First-principles data

* As2Se3, 2D form, using the As2S3 cell parameters: HSE06@PBE calculated band gap 1.82 eV
* GaPO4 (space group C2221), [010] axis strained uniaxially by +0.8%: LDA average electron effective mass 0.55 m_0
* GaInS2 (space group P4/mmm): PBEsol bulk modulus K 73 GPa
* CdCaBr4 (space group P2/m), [001] axis strained uniaxially by +1.5%: PBE+D3(BJ) total (electronic + ionic) dielectric constant 7.1
* NiSi2 (space group Fm-3m), [001], [110] shear strain component = +5.4%: GFN1-xTB (tight binding) frequency of the lowest Γ-point optical mode (negative values denote imaginary frequencies) 151.7 1/cm
* NaLiBa6N2 (space group P-6m2), +1% biaxial strain in the (0001) plane: RPBE volume per atom 42.3 Å3/atom
* CuAl (space group P4/mmm), [110] axis strained uniaxially by -2.25%: PET-OMat-S (machine-learned potential) frequency of the lowest Γ-point optical mode (negative values denote imaginary frequencies) 200.7 1/cm
* SnS (space group Pnma): PBEsol (remark: without LO-TO splitting) ω_max(Γ) 275 1/cm